DFT results

| Formula | System | Functional | Remark | Result |
|---|---|---|---|---|
| (101) surface of α-cristobalite SiO2 with 4.9 Q³ silanols per nm² | reaction O-SiH(NMe2)(OH)* + H2O → O-SiH(OH)2* + HNMe2 (co-reactant's ligand exchange; following O-H* + SiH(NMe2)3 → O-SiH(NMe2)2* + HNMe2 and then O-SiH(NMe2)2* + H2O → O-SiH(NMe2)(OH)* + HNMe2; the grafted Si is bonded to one O of the surface), 1.63 nm² cell | r²SCAN+rVV10 | - | highest occupied level of the slab (after the step, with any gaseous product gone, relative to vacuum) -8.24 eV; lowest unoccupied level of the slab (after the step, with any gaseous product gone, relative to vacuum) -1.60 eV; change in the cell's outward dipole (after the step, with any gaseous product gone, from the surface before the step) -0.33 e Å |
| OH-terminated Si(111) (one OH per top-layer Si) | etch step (*Si)3Si(OH) + HF(g) + HF(g) → (*Si)3SiF + HF(g) + H2O(g) (HF replacing OH, with a second HF as the proton's relay), 1.15 nm² cell | r²SCAN+rVV10 | its k-points omit Γ, so the gap may be too wide | highest occupied level of the slab (before the step, relative to vacuum) -4.56 eV; lowest unoccupied level of the slab (before the step, relative to vacuum) -3.26 eV; highest occupied level of the slab (after the step, with any gaseous product gone, relative to vacuum) -4.76 eV |